DFT results

[B3LYP-D4/C-PCM] first intermediate in the aqueous oxidation of the Ge-Si bond of Ge(SiH3)(OH)2-SiH3 (a cluster model of SiGe) by HO2⁻, 2 further explicit waters, etchant at 1 mol/L, multistep oxidation; at this point: adduct: Ge-Si distance (bond to the leaving group) = 2.400 Å
[B3LYP-D4/C-PCM] sixth transition state in the aqueous oxidation of the Ge-Si bond of Ge(OH)2F-SiH3 (a cluster model of SiGe) by HO2⁻, 3 further explicit waters, etchant at 1 mol/L, multistep oxidation; at this point: Ge-O forms, O-O breaks and H transfer: Ge-Si distance (bond to the leaving group) = 4.910 Å, magnitude of the imaginary frequency = 479 cm-1, Ge-O distance (forming bond) = 2.343 Å, angle between the forming bond and the bond to the leaving group = 89 degrees